First-principles data

[r2SCAN+rVV10] Ta₄SiTe₄ (I4/mmm, tetragonal): ρ_calc = 7.30 g/cm³, decomposition energy (negative if stable) = 36 meV/atom, crystal binding energy relative to isolated atoms = 5.89 eV per atom, density of states at the Fermi energy = 0.13 per eV per atom
[DFT-r2SCAN] MgScSi (Cmcm, orthorhombic): ρ_calc = 2.79 g/cm³, crystal binding energy relative to isolated atoms = 3.90 eV per atom, density of states at the Fermi energy = 0.57 per eV per atom
[DFT-r2SCAN] VHf₂NaF₁₁ (C2/m, monoclinic): ρ_calc = 4.96 g/cm³, decomposition energy (negative if stable) = -15 meV/atom, crystal binding energy relative to isolated atoms = 5.63 eV per atom
[DFT-r2SCAN] Pb₂Ag₅O₆ (C2, monoclinic): ρ_calc = 8.40 g/cm³, decomposition energy (negative if stable) = 81 meV/atom, crystal binding energy relative to isolated atoms = 3.34 eV per atom, density of states at the Fermi energy = 0.10 per eV per atom
[DFT-r2SCAN] PdF2 (P21/c): ρ_calc = 6.20 g/cm³, decomposition energy (negative if stable) = 13 meV/atom, crystal binding energy relative to isolated atoms = 3.35 eV per atom; vs experimental value: PdF2 (phase not stated): cohesive energy = 3.46 eV per atom (heats of formation); PdF2 (tetragonal, P42/mnm): density = 5.76 g/cm³ (298 K)
[DFT-r2SCAN] Mn₂YGeSi (I4mm, tetragonal): ρ_calc = 5.72 g/cm³, decomposition energy (negative if stable) = 3 meV/atom, crystal binding energy relative to isolated atoms = 4.43 eV per atom, density of states at the Fermi energy = 0.69 per eV per atom
[DFT-r2SCAN] In2ICl (Amm2): ρ_calc = 4.75 g/cm³, decomposition energy (negative if stable) = 37 meV/atom, crystal binding energy relative to isolated atoms = 2.56 eV per atom
[DFT-r2SCAN] Co₃YSi (P4mm, tetragonal), spin polarization neglected: ρ_calc = 6.91 g/cm³, crystal binding energy relative to isolated atoms = 4.78 eV per atom, density of states at the Fermi energy = 1.34 per eV per atom
[DFT-PBE] SrCa (Pm-3m): ρ_calc = 2.22 g/cm³, decomposition energy (negative if stable) = 26 meV/atom, crystal binding energy relative to isolated atoms = 1.73 eV per atom, density of states at the Fermi energy = 1.64 per eV per atom
[r2SCAN+U] VTiF₆ (R3̄, rhombohedral): ρ_calc = 3.19 g/cm³, decomposition energy (negative if stable) = -9 meV/atom
[DFT-r2SCAN] AlLiSi₂O₆ (Ibam, orthorhombic): ρ_calc = 2.43 g/cm³, crystal binding energy relative to isolated atoms = 6.18 eV per atom; vs experimental value: AlLiSi2O6 (spodumene, C2/c): density = 3.18 g/cm³ (natural gem)
[r2SCAN+rVV10] BiCaRb (P4/nmm, tetragonal): ρ_calc = 4.40 g/cm³, decomposition energy (negative if stable) = -84 meV/atom, crystal binding energy relative to isolated atoms = 2.75 eV per atom
[r2SCAN+U] VCrCl₄ (C2/c, monoclinic): ρ_calc = 2.92 g/cm³
[r2SCAN+rVV10] NaCaAs (Pnma): ρ_calc = 2.94 g/cm³, crystal binding energy relative to isolated atoms = 3.15 eV per atom
[DFT-PBE] KBaInP2 (Ima2): ρ_calc = 3.74 g/cm³, decomposition energy (negative if stable) = 20 meV/atom, crystal binding energy relative to isolated atoms = 3.05 eV per atom
[r2SCAN+D4] (HNO3)2(Cl2) (P21/c): ρ_calc = 1.95 g/cm³
[DFT-r2SCAN] TaCrBa₂O₆ (Fm3̄m, cubic): ρ_calc = 7.67 g/cm³, decomposition energy (negative if stable) = -77 meV/atom, crystal binding energy relative to isolated atoms = 6.38 eV per atom
[DFT-r2SCAN] RhAsS (Pca2₁, orthorhombic): ρ_calc = 7.11 g/cm³, decomposition energy (negative if stable) = -176 meV/atom, crystal binding energy relative to isolated atoms = 4.50 eV per atom; vs experimental value: RhAsS (pyrite type, Pa-3): density = 7.22 g/cm³ (298 K, X-ray density)
[r2SCAN+rVV10] Ta2MoS6 (Cm): ρ_calc = 6.33 g/cm³, decomposition energy (negative if stable) = 17 meV/atom, crystal binding energy relative to isolated atoms = 5.69 eV per atom, density of states at the Fermi energy = 0.55 per eV per atom
[DFT-PBE] HfLuS₂ (P6₃/mmc, hexagonal): ρ_calc = 9.39 g/cm³, decomposition energy (negative if stable) = 85 meV/atom, crystal binding energy relative to isolated atoms = 5.75 eV per atom, density of states at the Fermi energy = 0.44 per eV per atom
[DFT-r2SCAN] AlFeMnB₂ (Cmcm, orthorhombic): ρ_calc = 5.75 g/cm³, decomposition energy (negative if stable) = -2 meV/atom, crystal binding energy relative to isolated atoms = 5.13 eV per atom, density of states at the Fermi energy = 0.27 per eV per atom
[DFT-r2SCAN] Co₂AgSeCl₃ (R3̄m, rhombohedral): ρ_calc = 4.55 g/cm³, decomposition energy (negative if stable) = 118 meV/atom, crystal binding energy relative to isolated atoms = 3.29 eV per atom
[DFT-PBE] MnBa₃O₅ (I4/mcm, tetragonal): ρ_calc = 5.73 g/cm³, decomposition energy (negative if stable) = 8 meV/atom, crystal binding energy relative to isolated atoms = 5.19 eV per atom
[DFT-r2SCAN] V₂O₅ (I4₁, tetragonal): ρ_calc = 1.85 g/cm³, decomposition energy (negative if stable) = 56 meV/atom, crystal binding energy relative to isolated atoms = 5.78 eV per atom; vs experimental value: V2O5 (Pmmn): density = 3.36 g/cm³ (293 K), cohesive energy = 5.68 eV per atom (atomization enthalpy at 298 K, from measured heats, thermochemical cycle)